rVV10 run on SbP (P-1, triclinic), 2D form, thickness of 2 layers (remark: doubtful) finished: WF = 4.56 eV
r2SCAN run on SnGeSe2, As substituting for Se (next to 2 Ge and 1 Sn) in a sheet, 1 in 16 (remark: doubtful: it relaxed to a cell whose proportions differ from the given one's by over 8%) finished: WF = 4.68 eV
r2SCAN run on In3CuCa3Si2(10-10) slab (P-62m, hexagonal), 18.7 Å thick finished: WF = 3.11 eV
HSE06 run on Al2CuNi2(11-20) slab (R3m, rhombohedral), 9.3 Å thick finished: WF = 4.36 eV
HSE06 run on SnNi(10-11) slab (P6/mmm, hexagonal), 8.3 Å thick finished: WF = 4.68 eV
r2SCAN run on Pt3Mo(100) slab (I4/mmm, tetragonal), 7.7 Å thick finished: WF = 5.35 eV
BEEF-vdW run on PtV(110) slab (P4/mmm, tetragonal), 5.7 Å thick finished: WF = 4.92 eV
r2SCAN run on AlMgCa(10-10) slab (P-62m, hexagonal), 6.8 Å thick finished: WF = 2.95 eV